Computed values

formula  case  functional  remark  result
reactant complex of the gas-phase reaction CoCp(CO)2 + Si(OH)(NH2)3 → Co(OSi(NH2)3)(CO)2 + CpH  singlet; second reactant: a molecular model of a silanol on nitride; surface modeled: silicon nitride  ωB97X-D3(BJ)  -  d(H–C) for the bond formed by the reaction 2.65 Å; Mayer bond order of the new H–C bond made by the reaction 0.00
transition state of the gas-phase reaction Al(CH3)3 + cyclo[NHSiH2NHSiH2] → Al(cyclo[NSiH2NHSiH2])(CH3)2 + CH4  singlet path; second reactant: a molecular model of a silazane ring of two Si; surface modeled: silicon nitride  ωB97X-D3(BJ)  -  incipient H–C bond distance 1.48 Å; Mayer bond order between the bond-forming H and C atoms 0.42
transition state of the gas-phase protolysis Mo(CH2CHCH2)Cp(CO)2 + HCl → Mo(CH2CHCH2)Cl(CO)2 + CpH  S = 0 pathway  ωB97X-D3(BJ)  -  incipient H–C bond distance 1.23 Å; Mayer bond order between the bond-forming H and C atoms 0.62
the transition state of the gas-phase protolysis CoCp2 + CH3OH → Co(CH3O)Cp + CpH  doublet path  ωB97X-D3(BJ)  -  incipient H–C bond distance 1.27 Å; Mayer bond order between the bond-forming H and C atoms 0.60
the gas-phase reaction Al(CH3)3 + SiH(OSiH3)3 → Al(Si(OSiH3)3)(CH3)2 + CH4  second reactant: a molecular model of a hydride; surface modeled: silica  ωB97X-D3(BJ)  -  newly formed H–C bond distance in product 2 1.10 Å; H-C Mayer BO (bond formed, product 2) 1.00
transition state for the gas-phase addition reaction MoO$_2$F$_2$ + HCHO → Mo(HCOO)(OH)F$_2$  step 1 of 2 on the triplet surface  ωB97X-D3(BJ)  -  H–C distance (bond broken in the reaction) 1.10 Å; Mayer bond order for the hydrogen–carbon bond that undergoes cleavage in the reaction 0.93; d(H–O) for the bond formed by the reaction 2.97 Å; Mayer bond order of the new H–O bond made by the reaction 0.00; d(C–O) for the bond formed by the reaction 2.04 Å; Mayer bond order of the new C–O bond made by the reaction 0.27
activated complex in the gas-phase protolytic reaction between In(CH$_3$)$_3$ and HI that yields In(CH$_3$)$_2$I and CH$_4$  S = 0 pathway  ωB97X-D3(BJ)  -  incipient H–C bond distance 1.72 Å; Mayer bond order between the bond-forming H and C atoms 0.19
reactant complex of the gas-phase protolysis Ru(EtCp)(dmpd) + HCl → Ru(dmpd)Cl + EtCpH  singlet; EtCpH: 1-ethylcyclopentadiene, dmpd: 2,4-dimethylpentadienyl  ωB97X-D3(BJ)  -  d(H–C) for the bond formed by the reaction 2.61 Å; Mayer bond order of the new H–C bond made by the reaction 0.02
activated complex in the gas-phase protolytic reaction between Al(C$_2$H$_5$)$_3$ and CH$_3$OH that yields Al(C$_2$H$_5$)$_2$(CH$_3$O) and C$_2$H$_6$  S = 0 pathway  ωB97X-D3(BJ)  -  incipient H–C bond distance 1.51 Å; Mayer bond order between the bond-forming H and C atoms 0.32
the product complex of the gas-phase protolysis Mo(CH2CHCH2)Cp(CO)2 + CH3OH → Mo(CH3O)Cp(CO)2 + CH3CHCH2  singlet  ωB97X-D3(BJ)  -  d(H–C) for the bond formed by the reaction 1.10 Å; Mayer bond order of the new H–C bond made by the reaction 0.96
the transition state of the gas-phase protolysis In(CH3)3 + N2H4 → In(NH2NH)(CH3)2 + CH4  singlet path  ωB97X-D3(BJ)  -  incipient H–C bond distance 1.42 Å; Mayer bond order between the bond-forming H and C atoms 0.51
the transition state of the gas-phase protolysis Zn(C2H5)2 + HI → Zn(C2H5)I + C2H6  singlet path  ωB97X-D3(BJ)  -  incipient H–C bond distance 1.67 Å; Mayer bond order between the bond-forming H and C atoms 0.17
activated complex in the gas-phase protolytic reaction between Pt(CH$_2$CHCH$_2$)$_2$ and HCOOH that yields Pt(CH$_2$CHCH$_2$)(HCOO) and CH$_3$CHCH$_2$  S = 0 pathway  ωB97X-D3(BJ)  -  incipient H–C bond distance 1.48 Å; Mayer bond order between the bond-forming H and C atoms 0.46
the transition state of the gas-phase protolysis Pt(MeCp)(CH3)3 + HCOOH → Pt(HCOO)(MeCp)(CH3)2 + CH4  singlet path, step 2 of 2  ωB97X-D3(BJ)  -  d(H–C) for the bond formed by the reaction 1.14 Å; Mayer bond order of the new H–C bond made by the reaction 0.76
Al(CH$_3$)$_3$ + SiH$_2$Cl$_2$ → Al(SiHCl$_2$)(CH$_3$)$_2$ + CH$_4$ silylation transition state in the gas phase  S = 0 pathway  ωB97X-D3(BJ)  -  incipient H–C bond distance 1.51 Å; Mayer bond order between the bond-forming H and C atoms 0.32
product complex of the gas-phase silylation Pt(MeCp)(CH3)3 + SiH4 → Pt(SiH3)(CH3)3 + MeCpH  singlet; MeCpH: 1-methylcyclopentadiene  ωB97X-D3(BJ)  -  d(H–C) for the bond formed by the reaction 1.10 Å; Mayer bond order of the new H–C bond made by the reaction 0.92
reactant complex of the gas-phase reaction Hf(CH3O)3Cp + Si(NH2)4 → Hf(NHSi(NH2)3)(CH3O)3 + CpH  singlet; second reactant: a molecular model of an amino group; surface modeled: silicon nitride  ωB97X-D3(BJ)  -  d(H–C) for the bond formed by the reaction 2.74 Å; Mayer bond order of the new H–C bond made by the reaction 0.00
product complex of the gas-phase protolysis Ni(CH2CHCH2)Cp + HCOOH → Ni(HCOO)Cp + CH3CHCH2  S = 0  ωB97X-D3(BJ)  -  d(H–C) for the bond formed by the reaction 1.10 Å; Mayer bond order of the new H–C bond made by the reaction 0.95
the product complex of the gas-phase silylation Ir(MeCp)(cod) + SiH4 → Ir(SiH3)(cod) + MeCpH  singlet; MeCpH: 1-methylcyclopentadiene, cod: 1,5-cyclooctadiene  ωB97X-D3(BJ)  -  d(H–C) for the bond formed by the reaction 1.10 Å; Mayer bond order of the new H–C bond made by the reaction 0.95
gas-phase adduct of In(CH$_3$)$_3$ with N$_2$H$_4$ preceding protonolysis to In(NH$_2$NH)(CH$_3$)$_2$ and CH$_4$  S = 0  ωB97X-D3(BJ)  -  d(H–C) for the bond formed by the reaction 2.55 Å; Mayer bond order of the new H–C bond made by the reaction 0.03
transition state of the gas-phase silylation Ir(EtCp)(cod) + SiH4 → Ir(SiH3)(cod) + EtCpH  singlet path, step 2 of 2; EtCpH: 1-ethylcyclopentadiene, cod: 1,5-cyclooctadiene  ωB97X-D3(BJ)  -  d(H–C) for the bond formed by the reaction 1.52 Å; Mayer bond order of the new H–C bond made by the reaction 0.40
product complex of the gas-phase reaction Ru(EtCp)2 + Si(NH2)4 → Ru(NHSi(NH2)3)(EtCp) + EtCpH  singlet; second reactant: a molecular model of an amino group; surface modeled: silicon nitride; EtCpH: 1-ethylcyclopentadiene  ωB97X-D3(BJ)  -  d(H–C) for the bond formed by the reaction 1.10 Å; Mayer bond order of the new H–C bond made by the reaction 0.89
transition state of the gas-phase silylation Ru(MeCp)2 + SiH4 → Ru(MeCp)(SiH3) + MeCpH  singlet path, step 2 of 2; MeCpH: 1-methylcyclopentadiene  ωB97X-D3(BJ)  -  d(H–C) for the bond formed by the reaction 1.58 Å; Mayer bond order of the new H–C bond made by the reaction 0.37
transition state of the gas-phase reaction CoCp2 + Si(OH)4 → Co(OSi(OH)3)Cp + CpH  doublet path; second reactant: a molecular model of a silanol, in a model with no Si-H; surface modeled: silica  ωB97X-D3(BJ)  -  incipient H–C bond distance 1.33 Å; Mayer bond order between the bond-forming H and C atoms 0.53
the reactant complex of the gas-phase protolysis Ga(CH3)3 + H2O2 → Ga(CH3)2(OOH) + CH4  singlet  ωB97X-D3(BJ)  -  d(H–C) for the bond formed by the reaction 2.22 Å; Mayer bond order of the new H–C bond made by the reaction 0.05
transition state of the gas-phase reaction Al(CH3CH(CH3)O)(CH3)2 + B(OH)(OSiH3)2 → Al(OB(OSiH3)2)(CH3CH(CH3)O)(CH3) + CH4  singlet path; second reactant: a molecular model of boron's hydroxyl; surface modeled: silica  ωB97X-D3(BJ)  -  incipient H–C bond distance 1.50 Å; Mayer bond order between the bond-forming H and C atoms 0.39
reactant complex of the gas-phase reaction HfCpCl3 + Si(OH)(CH3)(OSiH3)2 → Hf(OSi(CH3)(OSiH3)2)Cl3 + CpH  singlet; second reactant: a molecular model of a silanol beside a methyl; surface modeled: a low-k organosilicate  ωB97X-D3(BJ)  -  d(H–C) for the bond formed by the reaction 3.41 Å; Mayer bond order of the new H–C bond made by the reaction 0.00
the transition state of the gas-phase silylation Ni(CH2CHCH2)2 + SiH4 → Ni(CH2CHCH2)(SiH3) + CH3CHCH2  singlet path  ωB97X-D3(BJ)  -  incipient H–C bond distance 1.76 Å; Mayer bond order between the bond-forming H and C atoms 0.29
Al(CH$_3$)$_2$Cl + SiH$_2$Cl$_2$ → Al(SiHCl$_2$)(CH$_3$)Cl + CH$_4$ silylation transition state in the gas phase  S = 0 pathway  ωB97X-D3(BJ)  -  incipient H–C bond distance 1.51 Å; Mayer bond order between the bond-forming H and C atoms 0.30
reactant complex of the gas-phase reaction HfCpCl3 + HOSiH2OSiH2OH → Hf(OSiH2OSiH2OH)Cl3 + CpH  singlet; second reactant: a molecular model of a pair of neighbouring silanols; surface modeled: silica  ωB97X-D3(BJ)  -  d(H–C) for the bond formed by the reaction 3.15 Å; Mayer bond order of the new H–C bond made by the reaction 0.00
activated complex in the gas-phase protolytic reaction between SiH(CH$_3$)$_3$ and N$_2$H$_4$ that yields SiH(CH$_3$)$_2$(NHNH$_2$) and CH$_4$  S = 0 pathway  ωB97X-D3(BJ)  -  incipient H–C bond distance 1.58 Å; Mayer bond order between the bond-forming H and C atoms 0.38
transition state of the gas-phase reaction MoH2Cp2 + Si(NH2)4 → MoH2(NHSi(NH2)3)Cp + CpH  singlet path; second reactant: a molecular model of an amino group; surface modeled: silicon nitride  ωB97X-D3(BJ)  another of the model's groups binds in the highest saddle, which may lie too low  incipient H–C bond distance 1.32 Å; Mayer bond order between the bond-forming H and C atoms 0.57